First-principles data

r²SCAN and HSE06 gives magnesium zinc manganese sulfide (MgZn2MnS4) (No. 121) (remark: signs depend on the cell's orientation) a d14 coefficient of -6.0 pC/N and a d36 coefficient of -3.9 pC/N.